Computed values

r²SCAN+rVV10 gives the reaction OH* + tBuOH → OtBu* + H2O (surface group's replacement) on hydroxylated hexagonal La2O3(0001), with 10.0 OH per nm² (1.20 nm² cell) (remark: not checked against measurements; the product isn't quite the equation's) an energy of reaction between isolated reactants and isolated products of 0.00 eV, a reaction energy from separated reactants to adsorbed products, before desorption of -0.70 eV and a desorption energy E_des (gaseous product) of 0.71 eV. RPBE//rev-vdW-DF2 gives the surface reaction HI(a) → H(a) + I(a) on Si-terminated ZrSi2(021), indexed with c < a < b (remark: not checked against measurements) a reaction energy with each species adsorbed separately of -1.84 eV. RPBE//r²SCAN+rVV10 predicts that the etch step (*GeH)(*Si)2SiH + H2O2(g) → (*GeH)(*Si)SiH(OH) + *Si(OH) (H2O2 breaking the Si-Si back bond) on Si0.5Ge0.5(100)-(2×1), with one H on each dimer atom (at the Si that starts bonded to H at 1.49, Si at 2.35, Si at 2.36 and Ge at 2.46 Å, whose 2.36 Å bond breaks, 1.22 nm² cell) (remark: not checked against measurements; one random arrangement of the alloy) has a product energy relative to the separated reactants of -3.29 eV. r²SCAN+rVV10 gives the ligand transfer F* + BBr3 → Br* + BFBr2, which hands Br to a top Al atom (originally bonded to 5 F) on α-AlF3(01-12) at its fivefold site (1.92 nm² cell) (remark: not checked against measurements; the ligand ends on another atom) a ΔE_reaction, most strongly bound state found to noninteracting products of 1.30 eV. PBE0-D3(BJ) on r²SCAN+rVV10 geometries gives the reaction Si-O + CH3OH → Si-OCH3 + H-O of one molecule with one Si-O bond in amorphous SiO2 with one OH group to six Si (modelled as Si36O75H6) (at one 1.63 Å bond picked for a low transition state, with the attacked Si bonded to 4 O, and the leaving O to 2 Si at an angle of 138° to the bond) (remark: the same calculation in r2SCAN+rVV10 missed its lab check on reaction energies; the glass is a bond-switching model) an energy of the product minus that of the free molecule plus the empty glass of -0.38 eV. PBE0-D3(BJ) on r²SCAN+rVV10 geometries predicts that the reaction Si-Si + HCl → Si-Cl + H-Si of one molecule with one Si-Si bond in amorphous SiOₓ with x = 1.5 (modelled as Si44O66) (mean over 3 typical bonds) (remark: the same calculation in r2SCAN+rVV10 missed its lab check on reaction energies; the glass is a bond-switching model; many such bonds gave no path) has an energy of the product minus that of the free molecule plus the empty glass of 0.02 eV. RPBE//rev-vdW-DF2 gives the reaction N2* → 2 N* on Si/Ti-terminated Ti5Si3(0001) (remark: not checked against measurements; the program warned about an electronic state; an adsorbed atom has sunk below the surface) a reaction energy with each species adsorbed separately of -5.44 eV. RPBE//rev-vdW-DF2 predicts that the reaction iPr-amd* → CH3CH(CH3)NC(CH3)N* + CH3CHCH3* on Al/Cu-terminated θ-CuAl2(101) (iPr-amd: N,N'-diisopropylacetamidinate) (remark: not checked against measurements) has a reaction energy with each species adsorbed separately of -0.63 eV. RPBE//rev-vdW-DF2 predicts that the reaction HN(CH3)2* → N(CH3)2* + H* on Al/Cu-terminated η2-CuAl(001) (axes b < c < a) (remark: not checked against measurements) has a reaction energy with each species adsorbed separately of 0.12 eV. RPBE//rev-vdW-DF2 gives the reaction HfF* → Hf* + F* on the Hf/N-terminated HfN(100) surface (remark: this method puts whole depositions too far uphill) a reaction energy with each species adsorbed separately of 0.71 eV. RPBE//r²SCAN+rVV10 predicts that the etch step (*N)2(*NH)Si(OH) + H2O(g) → (*N)2Si(OH)2···*NH2 (H2O adding across the Si-N back bond (to *NH), with a neighbouring group of the surface as the proton's relay) on amorphous Si3N4 with 4.3 NH2 and 4.3 NH per nm² (at the Si that starts bonded to O at 1.64, N at 1.71, N at 1.79 and N at 1.86 Å, 1.16 nm² cell) (remark: not checked against measurements; its edge-sharing tetrahedra may be unusually reactive; one patch of a glass that a learned potential made; one site of one small amorphous model; other bonds change too; the surface is metastable, as it has a lower form) has a product energy relative to the separated reactants of -2.09 eV. PBE0-D3(BJ) on r²SCAN+rVV10 geometries gives the reaction Zn-O + NH3 → Zn-NH2 + H-O of one molecule with one Zn-O bond in ZnSnO3 glass (one site chosen for a low-lying TS, bond length 1.92 Å, attacked Zn neighbors: 4 O, leaving O neighbors: 2 Zn + 1 Sn, angles to the bond: 123°, 125°) (remark: the same calculation in r2SCAN+rVV10 missed its lab check on reaction energies; a learned potential made the glass; other bonds change too; the search is unsure in glasses with a metal; the attacked bond doesn't fully break) an energy of the product minus that of the free molecule plus the empty glass of 0.78 eV. rev-vdW-DF2 gives the decomposition of surface-bound CH3CH2I to surface-bound C2H5 and I on Mo(110) with 1.8 coadsorbed CH2CHCHCH2 per nm² (surface cell area 1.12 nm²) (remark: not checked against measurements; the layer has a lower arrangement that the search missed) a reaction energy with each species adsorbed separately of -2.10 eV. optB88-vdW//rev-vdW-DF2 predicts that the dissociation of adsorbed PH3 into adsorbed PH2 and H on Cu(111) (remark: not checked against measurements) has a reaction energy with each species adsorbed separately of -0.06 eV. PBE0-D3(BJ) on r²SCAN+rVV10 geometries gives the reaction Si-Si + H2S → Si-SH + H-Si of one molecule with one Si-Si bond in hydrogenated amorphous Si network (H12Si108) in which 10% of the atoms are H (representative site, bond length 2.41 Å, first shell of attacked Si: 4 Si, first shell of leaving Si: 4 Si at 90°, 107°, 118° to the bond) (remark: the same calculation in r2SCAN+rVV10 missed its lab check on reaction energies; a learned potential made the glass; some cells of the glass have a lower form) an energy of the product minus that of the free molecule plus the empty glass of -0.68 eV. RPBE//rev-vdW-DF2 gives the surface reaction CH3F_ads → CH3_ads + F_ads on tetragonal MoSi2(110) terminated by both Mo and Si atoms (remark: not checked against measurements) a reaction energy with each species adsorbed separately of -1.16 eV.